Calculated properties

compound & case & functional & remark & ΔE_ads of the pre-reaction complex (negative when bound) [eV] & energy of the separated products relative to the separated reactants [eV] & energy of the adsorbed products relative to the separated reactants, prior to desorption [eV] \\
\hline
SiO2(101) (α-cristobalite, 4.9 single silanols/nm²) & reaction O-SiH(NMe2)2* + H2O → O-Si(NMe2)2(OH)* + H2 (co-reactant's ligand exchange; following O-H* + SiH(NMe2)3 → O-SiH(NMe2)2* + HNMe2; the grafted Si is bonded to one O of the surface), computational cell spanning 1.63 nm^2 & HSE06-D3(BJ)//r2SCAN+rVV10 with a CCSD(T) cluster correction & not checked against measurements & -0.68 & -1.04 & -0.64 \\